{"formula": "N adsorbed as a single atom on Ru(0001) carrying 3.1 CH3C(NCH3)2 fragments/nm²", "case": "1.59 nm² cell, Me-amd: N,N'-dimethylacetamidinate", "xc": "r2SCAN+rVV10//rev-vdW-DF2", "remark": "the same calculation in rev-vdW-DF2 missed its lab check on clean surfaces; the clean surface's cell may differ in width", "change in adsorption energy relative to the clean surface (positive = weaker binding) [eV]": 0.11}